Simulation summary

At the r²SCAN+U level, monoclinic Ca$_{4}$MgNi$_{3}$Si$_{8}$O$_{24}$ in C2 shows a C$_{44}$ of 76.8 GPa, a C$_{55}$ of 56.0 GPa, a C$_{66}$ of 75.1 GPa, a C$_{15}$ of 20.9 GPa, a C$_{25}$ of 12.9 GPa and a C$_{35}$ of 23.6 GPa.